Q: What does r²SCAN, of the electrons alone give for KAg2SbS4 [I-42m]?
A: The refractive index is 2.431 and the birefringence is 0.212.

Task: estimate the r²SCAN result for Ga₂Ra [No. 191].
Answer: r2SCAN resistivity of a square wire of width 8 nm at 300 K 115.6 μΩ cm

Q: What does r²SCAN give for Ru₂NbLi [No. 225]?
A: The volume is 14.0 Å³ per atom.

Q: What does DFT-LDA give for In3Pb4 [R-3m]?
A: The volume is 27.4 Å³ per atom.